- LaCd2SnGe (space group I4mm): r2SCAN+SOC density of states within about 0.2 eV of the Fermi level 0.337 states/eV per atom
- Ca2BiSbO6 (space group R-3), under 2 GPa pressure: HSE06 theoretical band gap 3.82 eV
- K5AuBi2 (space group R-3m): r2SCAN electron effective mass 0.17 electron masses
- β1-Cu3Al (space group Fm-3m), under uniaxial strain of +1.5% in the [111] direction, other dimensions fixed: HSE06 density of states within about 0.2 eV of the Fermi level 0.223 states/eV per atom, mean Fermi velocity 14.26 10⁵ m/s, energy relative to the unstrained cell 1.799 meV/atom, uniaxial stress, positive in tension 3.357 GPa
- CaAg2Se2 (space group I4/mmm): HSE06 density 6.101 g/cm³, mean distance to the nearest neighbour 2.880 Å, lattice constant a 3.980 Å, lattice constant c 14.22 Å, mean distance from the Ca site to its 8 nearest neighbours 3.237 Å
- ScZrCdZn (space group P4mm): optB86b-vdW (remark: doubtful: it includes the strain energy of another functional's geometry) formation energy -0.28 eV per atom
- Zr2B (space group R-3m): PET-OMAD-S (machine-learned potential) volume 16.5 Å³ per atom
- MoHf2C3 (space group P3m1): OFR2 density of states within about 0.2 eV of the Fermi level 0.633 states/eV per atom
- YPdZn (space group Cmcm): r2SCAN+SOC theoretical band gap 0.00 eV
- CaYPt2 (space group P4/mmm): PET-OMat-S (machine-learned potential) lowest optical phonon at the zone centre (negative if imaginary) 67.57 cm⁻¹
- GaAlP2 (space group C2/m), at 0.5 GPa: GFN1-xTB (tight binding) volume 22.9 Å³ per atom
- MgZrCo (space group Cmcm), under 3 GPa pressure: LDA (VWN) density of states within about 0.2 eV of the Fermi level 0.684 states/eV per atom